1. CaSnN2 [I-42d]: r2SCAN (remark: without LO-TO splitting) highest Γ-point phonon frequency 667 cm^-1
2. NaMgVO4 [Cmcm]: MS1 E_f -2.54 eV per atom
3. Ga2ZnGeN4 [I-4]: HSE06 (remark: without LO-TO splitting) highest Γ-point phonon frequency 736 cm^-1
4. RhCuTe4 [P2/m], +1.6% uniaxial strain along [100]: PBEsol+DMFT largest long-lived d-shell local moment in the paramagnetic state 0.027 μB, highest instantaneous on-site magnetic moment of the d electrons 1.145 μB, quasiparticle mass enhancement factor m*/mb 1.021
5. Al2TeSe [P-6m2]: optPBE-vdW (remark: doubtful) electron effective mass m* 0.19 m0
6. Pb2Si3 [R-3m]: r2SCAN E_f 0.36 eV per atom
7. Cu8Ga [I4/mmm], on the lattice of Pd8Ga: PBEsol (remark: without LO-TO splitting) highest Γ-point phonon frequency 126 cm^-1
8. ordered W0.5Mo0.5Pt [I4/mmm]: r2SCAN+SOC average DOS within approximately ±0.2 eV of the Fermi level 0.698 states/eV per atom, mean Fermi velocity ⟨vF⟩ 3.766 10⁵ m/s
9. Cs2TeCl4Br2 [I4/mmm]: PBEsol mh* (harmonic average over directions) 1.460 m0, GH 6.16 GPa, E_VRH 15.56 GPa, elastic constant C11 19.77 GPa, elastic constant C12 5.43 GPa, elastic constant C13 7.85 GPa
10. Co3Ag2Sn [C2/m]: PET-OMat-S (machine-learned potential) frequency of the lowest Γ-point optical mode (negative values denote imaginary frequencies) 58.85 cm^-1
11. TiS2 [P42/mnm], at 4 GPa: PBEsol frequency of the lowest Γ-point optical mode (negative values denote imaginary frequencies) 26.48 cm^-1
12. CuNb5 [Cmmm]: PET-OMat-S (machine-learned potential) E_f 0.13 eV per atom
13. B2 RuSi: LDA average DOS within approximately ±0.2 eV of the Fermi level 0.112 states/eV per atom
14. GaBP2 [R3m], +1% biaxial strain in the (10-10) plane: PBEsol calculated minimum direct band gap 1.142 eV
15. Mg2Hg2ZnSe5 [R3m]: r2SCAN volume per atom 26.8 Å3/atom
16. Ga3Al2N3P2 [R3m], on the lattice of Ga3Al2N3As2: r2SCAN (remark: without LO-TO splitting) highest Γ-point phonon frequency 684 cm^-1